{"formula": "HgGeSe", "sg": "Pmn21", "xc": "DFT-r2SCAN", "remark": "doubtful: it relaxed to a cell whose proportions differ from the given one's by over 8%", "calculated band gap [eV]": 0.8}